Calculated properties

hybrid DFT (HSE06) gives a (100) film of Al2 Pd1 Ti3 (thickness ≈ 10 Å, indexed as {110} in the underlying tetragonal cell) a near-Fermi-level density of states (DOS, window half-width ≈ 0.2 eV) of 0.802 states/eV per atom.